* HCHO_ad on the molybdenum (110) facet already bearing Cp ligands at a surface density of 2.3 nm⁻², periodic surface cell of 1.75 square nanometres: optB88-vdW//rev-vdW-DF2 (remark: the same calculation in rev-vdW-DF2 missed its lab check on clean surfaces; the clean surface's cell may differ in width) weakening of adsorption relative to the clean surface (positive if weaker) 0.02 eV
* OH adsorbed on Ir(111) precovered with 2.5 Me-amd per nm², 1.61 nm² cell, Me-amd: N,N'-dimethylacetamidinate: r2SCAN+rVV10//rev-vdW-DF2 (remark: the same calculation in rev-vdW-DF2 missed its lab check on clean surfaces; the clean surface's cell may differ in width) weakening of adsorption relative to the clean surface (positive if weaker) 0.02 eV
* (CH$_{3}$)$_{3}$CNH$_{2}$ on Ru(0001) with 0.6 p-cymene nm⁻² preadsorbed, 1.59 nm² cell, cymene: p-cymene: rev-vdW-DF2 (remark: this method missed its lab check on clean surfaces; the clean surface's cell may differ in width) weakening of adsorption relative to the clean surface (positive if weaker) 0.16 eV
* atomic H adsorbed on Rh(211) precovered with 2.2 hfac per nm², 1.78 nm² cell, hfac: hexafluoroacetylacetonate: RPBE//rev-vdW-DF2 (remark: the same calculation in rev-vdW-DF2 missed its lab check on clean surfaces; the layer rearranges into a lower form than its reference; the search may have missed a lower arrangement of the layer; the clean surface's cell may differ in width) weakening of adsorption relative to the clean surface (positive if weaker) 0.15 eV